{"compound": "H loss from cyclo[C(CH3)CH2CH2CH2CH2]* to the surface, giving cyclo[C(CH3)CH2CH2CH2CH]* + H*, on Pt(111)", "method": "harmonic transition-state theory on RPBE//rev-vdW-DF2", "log10(k_1/s⁻¹), forward step, T = 200 °C": 7.2, "log10(k_1/s⁻¹), forward step, T = 300 °C": 8.2, "log10(k_1/s⁻¹), forward step, T = 400 °C": 9.0, "log10(k_rev/s⁻¹) at 300 °C, per site at unit coverages": 5.0}
{"compound": "wurtzite ZnO", "space_group": "P63mc", "system": "Mn on Zn's site, net spin 3 μB at charge +2 and 4 μB at charge +1", "method": "HISS", "ΔQ (+2/+1) [amu^½ Å]": 1.99, "max. atomic displacement, +2/+1 [angstrom]": 0.19}
{"compound": "free-standing (010)-cut slab of Pbca TiO2 (brookite) containing 5 layers of metal atoms", "system": "indexed on a 9.2 × 5.4 × 5.1 Å cell, bare", "method": "LDA on r²SCAN+rVV10 geometries", "remark": "not checked against measurements; these methods wrongly put other TiO2 phases below rutile", "ΔE vs. bulk rutile (P42/mnm) [meV per cation]": 317.5, "relative energy of the corresponding bulk phase (bulk rutile, P42/mnm, taken as zero) [meV per cation]": -31.7}
{"compound": "C2H5* → C2H4* + H* on Cu(111)", "method": "rev-vdW-DF2", "d_TS(C-H), breaking bond [angstrom]": 1.56, "magnitude of the TS imaginary frequency with the slab atoms held fixed [cm⁻¹]": 988, "net Bader charge on the adsorbate in the activated complex [e]": -0.22, "zero-point energy contribution to the forward activation barrier [eV]": -0.14}
{"compound": "Al(C2H5)(acac)* decomposition to Al(C2H5)* and acac* over Al/Co-terminated CoAl(110)", "system": "acac: acetylacetonate", "method": "harmonic transition-state theory on r²SCAN+rVV10//rev-vdW-DF2", "remark": "the same calculation in rev-vdW-DF2 missed its lab check on barriers; the saddle has no imaginary mode on a rigid slab; DFT didn't follow the whole path; the slab's lower magnetic state isn't used", "log10(k_rev/s⁻¹) at 300 °C, per site at unit coverages": 8.9}
{"compound": "the first intermediate in the aqueous cleavage of the Si-H bond of Si(OH)F2-H by OH⁻", "system": "3 further explicit waters, etchant at 1 mol/L, associative path; at this point: adduct", "method": "B3LYP-D4/C-PCM", "silicon–hydrogen separation along the bond to the leaving group [angstrom]": 1.479}
{"compound": "chd adsorbed on Si-terminated Mo3Si(110)", "system": "chd: 1,3-cyclohexadiene", "method": "rev-vdW-DF2", "remark": "this method missed its lab check on binding energies", "G_ads (harmonic), 10 Pa, 200 °C [eV]": -0.03, "G_ads (harmonic), 10 Pa, 300 °C [eV]": 0.26, "G_ads (harmonic), 10 Pa, 400 °C [eV]": 0.54}
{"compound": "N2 adsorbate on Rh(211)", "method": "rev-vdW-DF2", "remark": "this method missed its lab check", "energy of adsorption (negative = exothermic) [eV]": -0.83, "formation energy w.r.t. NH3(g) + H2(g) [eV]": 0.86}
{"compound": "splitting of chemisorbed CH2CCHCCH into adsorbed CHCCHCCH and a hydrogen adatom on Al-terminated RuAl(100)", "method": "optB88-vdW//rev-vdW-DF2", "remark": "not checked against measurements", "energy change of the surface reaction, each species adsorbed on its own [eV]": 0.04}
{"compound": "pair of neutral Nb and Xe atoms in vacuum", "system": "lowest electronic state found, spin-unrestricted", "method": "scalar-relativistic ωB97M-V", "remark": "unlike r2SCAN's", "net number of unpaired electrons at 1.8 Å": 3}
{"compound": "surface reaction MoF5_ads + Si_ads → MoF4_ads + SiF_ads on Si-terminated tetragonal MoSi2(112)", "method": "harmonic transition-state theory on optB88-vdW//rev-vdW-DF2", "remark": "the same calculation in rev-vdW-DF2 missed its lab check on barriers; the surface itself rearranges; further bonds break past the saddle", "log10(k_rev/s⁻¹) at 300 °C, per site at unit coverages": 5.5}
{"compound": "amorphous HfO2 with 6.7 OH per nm²", "system": "reaction Ti(NMe2)4 → Ti(NMe2)3* + NMe2* (Ti(NMe2)4 = tetrakis(dimethylamido)titanium), 1.19 nm² cell", "method": "rev-vdW-DF2//r²SCAN+rVV10", "remark": "r2SCAN+rVV10 missed its lab check on barriers; a lower path may exist; one patch of a glass that a learned potential made", "transition-state energy relative to the separated reactants [eV]": -0.23}
{"compound": "SiBr2 surface species on a NbSi2(10-12) slab with silicon termination", "method": "rev-vdW-DF2", "remark": "this method missed its lab check", "energy of adsorption (negative = exothermic) [eV]": -2.10, "formation energy relative to HBr(g), SiH4(g) and H2(g) [eV]": -2.32}
{"compound": "amorphous Ga-Zn oxide (Ga:Zn = 2:1)", "system": "H atom (neighbours Ga at 1.60 Å (which has 3 O), Ga at 2.00 Å (3 O); nearest O at 2.62 and 2.83 Å) at an O vacancy holding one H (charge 0; as H on metal; the missing O was bonded to 3 Ga; nearest metals Ga at 1.6 Å, Ga at 2.1 Å, Ga at 2.1 Å, Zn at 3.4 Å and Ga at 3.5 Å)", "method": "HSE06 on r²SCAN geometries", "remark": "a learned potential made the glass; this form is never the stable one in HSE06", "s-orbital spin population in the atom's PAW sphere [electrons]": 0.017}
{"compound": "O vacancy with added H near the interface of SiO2 on the polar faces of GaN", "system": "0.7 Å into the amorphous SiO2 from interface 1, the Ga face, (0001), of GaN against SiO2", "method": "HISS", "remark": "one site in one model; shallow levels aren't counted; the passivant doesn't stay bonded at the defect; includes a wider rearrangement of the stack", "equilibrium charge state with E_F = E_VBM of GaN [e]": 3, "q (E_F at GaN CBM) [e]": -1}
{"compound": "amorphous Si3N4 with 4.3×10¹⁴ cm⁻² NH2 and 4.3×10¹⁴ cm⁻² NH", "system": "bis(2,4-dimethylpentadienyl)ruthenium adsorbed on a full inhibitor layer of acetic acid (bound by AcOH + NH2* → C2H3O2* + NH3; 4.3 per nm²), less one molecule per cell,, 1.16 nm² cell", "method": "r²SCAN+rVV10", "remark": "not checked against measurements; one patch of a glass that a learned potential made; the slab has a lower form", "energy change on adsorption of the intact molecule (negative if bound) [eV]": -0.89}
{"compound": "inward diffusion of C at the Al/Ni-terminated NiAl(110) surface", "system": "1.4 C atoms/nm², from its most stable site on the surface to that up to 2.15 Å deep", "method": "r²SCAN+rVV10 + harmonic transition-state theory on rescaled rev-vdW-DF2 geometries and vibrations", "remark": "not checked against measurements", "rate constant at 200 °C expressed as log₁₀(k/s⁻¹)": 1.6, "rate constant at 300 °C expressed as log₁₀(k/s⁻¹)": 3.6, "rate constant at 400 °C expressed as log₁₀(k/s⁻¹)": 5.0}
{"compound": "Ti(CH3CH(CH3)O)(CH3C(CH3)O) adsorbed on Si/Ti-terminated C54-TiSi2(131) (axes a < b < c)", "method": "rev-vdW-DF2", "longest intra-adsorbate Ti-C bond length [angstrom]": 2.62}
{"compound": "Ta2N", "space_group": "P-3m1", "system": "randomly placed N vacancies, 12.1 per 100 lattice sites, or 36% of the N sites", "method": "r²SCAN on PBEsol geometries", "remark": "a cell changed shape, which a film might not allow", "N(E_F) [states/(eV atom)]": 0.39}
{"compound": "clean TiN(100)", "system": "reaction RuCp2 → C10H9Ru* + H* (by C-H scission, on the surface's metal atoms; RuCp2 = bis(cyclopentadienyl)ruthenium) at a full inhibitor layer of bis(dimethylamino)dimethylsilane (bound by SiMe2(NMe2)2 → SiC4H12N* + C2H6N*; 1.1 per nm²), less one molecule per cell,, 1.78 nm² cell, gas at 10 Pa", "method": "transition-state theory on r²SCAN+rVV10", "remark": "not checked against measurements; an unconfirmed saddle; other bonds change too; with estimated vibrations", "lg(k_rev/s⁻¹), T = 250 °C": 9.4}
{"compound": "Si(100)-(2×1):H surface (one H per dimer atom) after substitution of F for H at 6.8 sites/nm²", "system": "recoil ejection of SiF from the surface, kick along the outward normal to the group SiF as a whole, which has 3 Si-Si bonds to the surface and whose Si lies 1.51 Å below the highest atom, 1.18 nm² cell at 0 K, one trajectory after a recoil of 8.461 eV", "method": "r²SCAN molecular dynamics", "peak restoring force on the SiF group [eV/Å]": 4.66, "vertical displacement of SiF at maximum force [angstrom]": 1.19, "polar ejection angle θ of SiF at the moment of escape [degrees]": 28, "in-plane translational energy of SiF on leaving the surface [eV]": 0.20, "KE_rot + KE_vib of SiF as it clears the surface [eV]": 0.09, "kinetic energy E_k of the slab as the SiF comes free of the surface [eV]": 0.83}
{"compound": "the reaction Si3H8* → SiH3SiH2SiH2* + H* on Si-terminated NiSi2(111)", "method": "rev-vdW-DF2", "remark": "not checked against measurements", "energy change of the surface reaction, each species adsorbed on its own [eV]": -0.71}
{"compound": "gaseous CuCp(C2Me2)⁺", "system": "doublet, cation of: (2-butyne)(cyclopentadienyl)copper", "method": "ωB97X-D3(BJ)", "energy of zero-point vibrations [eV]": 4.594}
{"compound": "elementary step Ti(CH3CH(CH2)CH3)(CH3)Cl2* → Ti(CH3C(CH2)CH3)(CH3)Cl2* + H* over Al3Ti(110) with Al termination", "method": "RPBE//rev-vdW-DF2", "remark": "this method puts whole depositions too far uphill", "energy change of the surface reaction, each species adsorbed on its own [eV]": 0.71}
{"compound": "PbTe (lead telluride)", "space_group": "Fm-3m", "system": "(110) slab, 16.2 Å slab, relaxed in the 1×1 cell, cut between atomic planes 2.31 Å apart, with Pb and Te outermost on both sides, on one of the slab's two faces, for the outermost Te atom", "method": "r²SCAN", "outward relaxation relative to the bulk-terminated position [angstrom]": 0.06, "lateral displacement relative to the bulk-terminated position [angstrom]": 0.01, "Bader effective charge Q [e]": -0.72, "closest Te-Pb contact [angstrom]": 3.066}
{"compound": "freestanding (100)-oriented nonpolar Pbcn ZrO2 thin film with a thickness of 6 cation layers", "system": "indexed on a 5.0 × 5.6 × 5.2 Å cell, in-plane lattice relaxed, with areas as cut, bare", "method": "r²SCAN+rVV10", "remark": "not checked against measurements; the Pbcn crystal isn't quite a minimum; the film left that phase as it relaxed, and what it became depends on the search; the k-mesh can miss a band edge", "ionization energy (IE) on the side with the higher vacuum energy [eV]": 7.57, "ionization energy (IE) on the side with the lower vacuum energy [eV]": 7.32, "electron affinity referenced to the higher of the slab's two vacuum levels [eV]": 3.79, "electron affinity of the surface with the lower vacuum level [eV]": 3.53, "calculated energy band gap (counting any surface states) [eV]": 3.78}
{"compound": "dissociative electron ionisation of an isolated CHClBrI molecule into CClBrI⁺, atomic hydrogen and 2 outgoing electrons", "method": "r²SCAN-D4//ωB97X-D3(BJ)", "thermochemical onset at 0 K [eV]": 11.39}
{"compound": "SiO2 on the polar faces of 4H-SiC", "system": "Si atom (bonded to 1 H at 1.48 Å and 3 C at 1.86 to 1.88 Å; bonded to the added H; 0.9 Å into the 4H-SiC from the interface at the Si face (0001) of 4H-SiC) at interstitial H (charge 0; spin moment 1 μB; 0.6 Å into the amorphous SiO2 from the interface at the Si face (0001) of 4H-SiC) in a stack", "method": "r²SCAN ΔSCF on HSE06 geometries", "remark": "atoms' shifts narrowly missed their lab check; one small model of the interface; the mean of any spin-split line; the frozen core made Si's shifts 12% too large in test molecules", "Si 2p core-level shift relative to the mean binding energy inside defect-free 4H-SiC [eV]": -0.26}
{"compound": "gas-phase dissociation Ru(EtCp)Et → Ru(EtCp) + C2H5", "method": "r²SCAN-D4//ωB97X-D3(BJ)", "remark": "not checked against measurements", "energy required to break the bond at T = 0 K [eV]": 3.11}
{"compound": "SiH2(NHtBu)2 adsorbed on α-quartz SiO2(0001) with 9.7 geminal silanols per nm²", "system": "coverage 0.70 per nm², intact", "method": "rev-vdW-DF2//r²SCAN+rVV10", "remark": "the same calculation in r2SCAN+rVV10 missed its lab check", "adsorption energy, defined as E(adsorbate/surface) − E(surface) − E(free adsorbate) [eV]": -0.81}
{"compound": "H loss from cyclo[CCHCHCHCHCH]* to the surface, giving cyclo[CCCHCHCHCH]* + H*, on Ru(10-11)", "method": "harmonic transition-state theory on rev-vdW-DF2", "remark": "this method missed its lab check on barriers", "log10(k_1/s⁻¹), forward step, T = 200 °C": 9.3, "log10(k_1/s⁻¹), forward step, T = 300 °C": 10.0, "log10(k_1/s⁻¹), forward step, T = 400 °C": 10.5, "log10(k_rev/s⁻¹) at 300 °C, per site at unit coverages": 7.1}
{"compound": "pristine Mo(110)", "system": "C atom (bonded to 3 H and C) of intact adsorbed BuOH, coverage 0.89 per nm²", "method": "r²SCAN ΔSCF on r²SCAN+rVV10 geometries", "remark": "not checked against measurements", "initial-state part of the C 1s shift (relative to C bonded to 3 H and C in gaseous BuOH, after adding the adsorbate-free surface's work function) [eV]": 1.16}